Simulation summary

Pt7Sb (Fm-3m, cubic) / GGA-PBE / ΔHf: -0.1 eV/atom
AgLiCl2 (R-3m) / GGA-PBE (remark: doubtful: it includes the strain energy of another functional's geometry) / ΔHf: -1.1 eV/atom
Ni3SnTeO8 (Fdd2) / PBE+U / ΔHf: -1.3 eV/atom
In3As2Sb (I-4m2, tetragonal) / LDA / ΔHf: -0.1 eV/atom
Ca2CrNiO5 (Ima2, orthorhombic) / PBE+U / ΔHf: -2.4 eV/atom
Ru3Pt (Imm2, orthorhombic) / GGA-PBE (remark: doubtful: it includes the strain energy of another functional's geometry) / ΔHf: 0.1 eV/atom
SiSn (P63mc, hexagonal) / MACE-MPA-0 (machine-learned potential) / ΔHf: 0.1 eV/atom
YNbSe6, sheet / GGA-PBE / ΔHf: -0.9 eV/atom